Simulation summary

Formula & Space group & Theory & Rigidity modulus [GPa] & Young's modulus E [GPa] \\
\hline
distrontium stannate (Sr$_2$SnO$_4$) & Pbam, #55 & r²SCAN & 57 & 148 \\